First-principles data

Within r²SCAN, HfZrAl (#194) is found to have a unscreened plasma energy of free electrons of 3.98 eV, a least unscreened plasma energy over polarisations of 3.48 eV, a lowest plasmon of 16.23 eV, a sunlight absorbed by an opaque piece of 46 %, a daylight through a 10 nm film of 22 % and a width of hyperbolic range of 0.00 eV. Within r²SCAN, Tl2Cu2ZrS4 (C2/m) is found to have a formation energy of -0.90 eV/atom. Within r²SCAN, KMoO₂(PO₄) (#70) is found to have an elastic constant (C11) of 68.5 GPa, an elastic constant (C12) of 23.4 GPa, an elastic constant (C13) of 54.4 GPa, an elastic constant (C22) of 49.8 GPa, an elastic constant (C23) of 20.8 GPa and an elastic constant (C33) of 110 GPa. Within r²SCAN+rVV10, K₃GdCl₆ (#14) is found to have a site moments (Gd) of 6.94 μB. Within r²SCAN, Pt₃Ag₂ (#139) is found to have an interband ε2 (3 eV) of 10 and an interband ε2 (5 eV) of 4.4. Within r²SCAN, Nb₅Ge (#65) is found to have a mean Bader charge (Nb) of 0.23 e and a mean Bader charge (Ge) of -1.14 e. Within r²SCAN+rVV10, Cs₂Li₂NpS₄ (#12) is found to have an electrons per atom (filled shells, Cs 5p) of 5.9, a band centre from the valence band top (filled shells, Cs 5p) of -8.20 eV, an electrons per atom (filled shells, Np 6d) of 2.3, an electrons per atom (filled shells, Np 5f) of 3.9, a band centre from the valence band top (filled shells, Np 5f) of -0.62 eV and an electrons per atom (filled shells, S 3p) of 4.9. C10H8CoN6O4S2 (P-1) was studied in r²SCAN+rVV10, where its hole density of states mass equals 4.8 m_e, its effective density of valence states at 300 K equals 2.6e+20 per cm³ and its distance to the next valence band of its spin equals 0.19 eV. Within r²SCAN, RbGe (rubidium germanide) (#218) is found to have a nearest neighbours (Ge–Ge) of 2.56 Å and a nearest neighbours (Rb–Ge) of 3.49 Å. La₂NiGa (#11) was studied in r²SCAN, where its permittivity at 633 nm (ε1) equals 1.2 and its permittivity at 633 nm (ε2) equals 22. Pd(O₂)Cl₂ (#2) was studied in r²SCAN+rVV10, where its hole mass (at 11° from the normal to the ac plane) equals 1.2 m_e and its hole mass (at 5° from a) equals 2.9 m_e. AgZn2GaSe4 (Pm) was studied in r²SCAN, where its bulk modulus equals 57 GPa. Within r²SCAN, Hf₂Ti₄N₃S₃ (#15) is found to have an electrons per atom (filled shells, S 3p) of 4.6 and a band centre from the Fermi level (filled shells, S 3p) of -5.53 eV. Within r²SCAN, CeAuSn (#186) is found to have a sizes of spin moments (with spin-orbit coupling, Ce) of 1.02 μB. Within r²SCAN, L10 NiPt (#123) is found to have a nearest neighbours (Ni–Pt) of 2.62 Å. AgBiGe2O6 (C2/c) was studied in r²SCAN, where its electron mass (at 7° from c) equals 0.54 m_e, its electron mass (at 7° from the normal to the bc plane) equals 1.8 m_e and its electron mass (along b) equals 3.0 m_e.